{"formula": "NiCu3O6", "sg": "Cmmm, no. 65", "xc": "r2SCAN", "unit-cell edge length a [Å]": 7.140, "unit-cell parameter b [Å]": 9.493, "c [Å]": 2.875}
{"formula": "V2Pt3S3Se7", "sg": "Cm, no. 8", "case": "sheet, 2 layers thick", "xc": "rVV10", "largest atomic spin magnetic moment [μ_B]": 1.076}
{"formula": "H2Cd2O3", "sg": "P-3m1, no. 164", "xc": "rVV10", "atomic volume [A^3/atom]": 11}
{"formula": "TiSn3S8", "sg": "P-3m1, no. 164", "case": "Se incorporated on the S sublattice (site 3 of 4), 1 in every 24 substituted", "xc": "LDA", "remark": "doubtful: it includes the strain energy of another functional's geometry", "substitution energy E_sub [eV]": 0.4}
{"formula": "Magnéli phase Ti5O9", "measured": "formation enthalpy = -4319.5 kJ/mol (298 K)", "xc": "HSE06", "remark": "doubtful: it includes the strain energy of another functional's geometry", "formation energy from the elements [eV per atom]": -3.2}
{"formula": "SrMgHfPt2", "sg": "I-4m2, no. 119", "xc": "PBEsol", "atomic volume [A^3/atom]": 22}
{"formula": "Cu2InAlO4", "sg": "Pmma, no. 51", "case": "neutral vacancy on the In sublattice, 32-atom supercell", "xc": "HSE06", "calculated maximum bandgap in the neighbourhood of the Fermi energy [eV]": 0.570, "calculated energy gap between occupied and unoccupied states [eV]": 0.000, "net μ_spin per cell [μ_B]": 3, "largest atomic spin magnetic moment [μ_B]": 0.338}
{"formula": "Cd4SnS4Se", "sg": "R3m, no. 160", "case": "(11-20) facet, 7.8 Å thick film", "xc": "PBEsol", "E_vac − E_VBM [eV]": 4.7}
{"formula": "β-Na2ThF6", "case": "O incorporated on the F sublattice (3-fold site), 1 in every 18 substituted", "xc": "r2SCAN", "calculated energy gap between occupied and unoccupied states [eV]": 2.127}
{"formula": "Sr2LaF8", "sg": "Immm, no. 71", "xc": "PBEsol", "remark": "without LO-TO splitting", "ω_max(Γ) [cm⁻¹]": 379}
{"formula": "Nb2Mo", "sg": "I4/mmm, no. 139", "case": "(001) facet, 4.9 Å thick film", "xc": "LDA", "remark": "doubtful: it includes the strain energy of another functional's geometry", "surface energy γ [J/m²]": 2.8}
{"formula": "magnetite (Fe3O4)", "case": "Zr incorporated on the Fe sublattice (4-fold site), 1 in every 12 substituted", "xc": "PBEsol", "density of states N(E) averaged over approximately EF ± 0.4 eV [states/eV per atom]": 0.804, "near-EF spin polarization [%]": -39.59, "net μ_spin per cell [μ_B]": 49.16, "largest atomic spin magnetic moment [μ_B]": 3.735}
{"formula": "Sr3Au2In7", "sg": "C2/m", "case": "(100) surface, 10.0 Å film", "xc": "HSE06", "calculated E_gap [eV]": 0.0}
{"formula": "GdPt2In", "sg": "P63/mmc, no. 194", "xc": "HSE06", "calculated E_gap [eV]": 0.0}
{"formula": "Ti4InGeC2", "sg": "P-6m2, no. 187", "case": "(11-20) facet, 6.2 Å thick film", "xc": "HSE06", "density of states N(E) averaged over approximately EF ± 0.2 eV [states/eV per atom]": 0.402}
{"formula": "Sc5GaN6", "sg": "Pmmm, no. 47", "case": "neutral vacancy on the Sc sublattice (site 2 of 3), 48-atom supercell", "xc": "r2SCAN", "mean radial shift ⟨Δr⟩ of the defect's first neighbours (negative if inward) [Å]": 0.111, "largest displacement of a host atom [Å]": 0.138}
{"formula": "YTi2Ga2", "sg": "I4/mmm, no. 139", "case": "(100) facet, 8.0 Å thick film", "xc": "PBEsol", "calculated E_gap [eV]": 0.0}
{"formula": "Sr2Cu3Al6", "case": "(10-10) film, about 13 Å thick, orientation given in the ordered crystal's axes, with silver in place of the outermost copper", "xc": "MGGAC", "electron work function [eV]": 3.1}
{"formula": "Hf3N4", "sg": "R-3m, no. 166", "case": "(11-20) facet, 8.5 Å thick film", "xc": "optB88-vdW", "E_vac − E_VBM [eV]": 3.4}
{"formula": "GaAl5P4As2", "sg": "Cm, no. 8", "case": "neutral vacancy on the As sublattice (next to 2 Al and 2 Ga), 36-atom supercell", "xc": "B3LYP", "largest atomic spin magnetic moment [μ_B]": 0.084}
{"formula": "Fe7Pt3Ni2", "sg": "P2/m, no. 10", "case": "W incorporated on the Fe sublattice (site 4 of 5), 1 in every 14 substituted", "xc": "PBEsol", "unit-cell edge length a [Å]": 5.147, "unit-cell parameter b [Å]": 3.720, "c [Å]": 8.146, "doped-site bond distance d_avg, averaged over the 12 nearest neighbours [Å]": 2.610, "atomic volume change ΔΩ/Ω0 [%]": 0.909}
{"formula": "MnRh5In4", "sg": "P4/mmm, no. 123", "case": "(110) facet, 8.9 Å thick film", "xc": "PBEsol", "magnetization M [μB per atom]": 0.4}
{"formula": "Ba8Mg", "sg": "I4/mmm", "xc": "BEEF-vdW", "remark": "doubtful: it includes the strain energy of another functional's geometry", "formation energy from the elements [eV per atom]": 0.0}
{"formula": "BGO (Bi4Ge3O12)", "xc": "MACE-MPA-0 (machine-learned potential)", "formation energy from the elements [eV per atom]": -1.7}